r2SCAN gives an additional C atom in a-Al60Ti40 (in one cell, at the highest saddle of the easiest endless path, with nearby atoms Al 1.94, Ti 2.01, Ti 2.01, Ti 2.07, Al 2.13 Å away) (remark: a learned potential made the glass; no mode is imaginary here, as the unstable one also moves the host) a vibrational frequency of C in the fixed host (lowest of three modes) of 342 cm⁻¹, a vibrational frequency of C in the fixed host (middle of three modes) of 490 cm⁻¹ and a vibrational frequency of C in the fixed host (highest of three modes) of 679 cm⁻¹. rev-vdW-DF2 gives interstitial carbon just below the titanium (0001) surface (C areal density 1.9 nm⁻², energetically preferred site between 2.15 and 4.3 Å deep) (remark: magnetic, but relaxed without spin) a vibrational frequency of C in the fixed host (lowest of three modes) of 550 cm⁻¹, a vibrational frequency of C in the fixed host (middle of three modes) of 555 cm⁻¹ and a vibrational frequency of C in the fixed host (highest of three modes) of 596 cm⁻¹.